First-principles data

ZnIn2Se4 (I-4); PBE; mean electron mass 0.12 m_e
ferroelectric LiTaO3 (R3c), -2.4% biaxial strain in the (11-20) plane; vdW-DF-cx; mean electron mass 0.85 m_e
orthorhombic ZrHfSrBaO6 (Pmmm), uniaxial [001] strain of +1%; r²SCAN; mean electron mass 0.51 m_e
monoclinic HfO2 (P2_1/c); PBE; mean electron mass 1.29 m_e
orthorhombic In2Sc2YN5 (Imm2), uniaxial [100] strain of +0.5%; PBE; mean electron mass 0.28 m_e
Ti2ZrHf2S10, freestanding sheet; revPBE (remark: doubtful); mean electron mass 0.52 m_e
monoclinic Cd4MgS3Se2 (Cm), using the MgPb4S3Se2 cell parameters; PBE; mean electron mass 0.14 m_e
cubic Mg2SiO4 (Fd-3m), sheared by +3.6% between the [001] and [110] axes; PBE; mean electron mass 0.38 m_e
monoclinic GeSi3C3Sn (C2); SCAN; mean electron mass 0.24 m_e
tetragonal ZrHfPb2O6 (P4mm); LAK; mean electron mass 0.34 m_e
rhombohedral AlGa2InO6 (R3); PBE; mean electron mass 0.25 m_e
monoclinic Al3ScO6 (Cm), under biaxial strain of +3.6% in the (100) plane, other dimensions fixed; vdW-DF-cx; mean electron mass 0.81 m_e
monoclinic HgMg3S2Se2 (Cm), using the Cd3HgS2Se2 cell parameters; LDA; mean electron mass 0.13 m_e
hexagonal Zn3Cs2N2S (P6/mmm); revPBE; mean electron mass 0.29 m_e
cubic perovskite ZrPbO3; r2SCAN+rVV10; mean electron mass 0.28 m_e
monoclinic ordered Sn0.5Si0.5O2 (P2_1), under biaxial strain of +1% in the (010) plane, other dimensions fixed; PBEsol; mean electron mass 0.54 m_e